Simulation summary

At the perturbation theory (r2SCAN) level, zincblende BeO (temperature: 300, bands: hse06, carriers: holes, doping: 19) shows a clamped-ion permittivity ε∞ used for AMSET transport calculations of 3.0.
According to perturbation theory (r2SCAN), Be4ZnSe5 (space group I-4m2, No. 119) (temperature: 300, bands: hse06, carriers: holes, doping: 19) has a clamped-ion permittivity ε∞ used for AMSET transport calculations of 5.7.
According to perturbation theory (r2SCAN), ZrSeS (space group P3m1, No. 156) (temperature: 300, bands: hse06, carriers: electrons, doping: 19) has a clamped-ion permittivity ε∞ used for AMSET transport calculations of 9.5.
At the perturbation theory (r2SCAN) level, Ge2AsP3 (space group Pnma, No. 62) (temperature: 300, bands: hse06, carriers: holes, doping: 19) shows a clamped-ion permittivity ε∞ used for AMSET transport calculations of 9.6.